{"formula": "Cu8As", "sg": "I4/mmm", "xc": "SCAN+rVV10", "remark": "doubtful: it includes the strain energy of another functional's geometry", "enthalpy of formation [eV per atom]": 0.00}
{"formula": "InBiSe2", "sg": "R3m", "case": "(11-20)-oriented surface, 8.4 Å film", "xc": "LAK", "electron affinity χ [eV]": 3.25}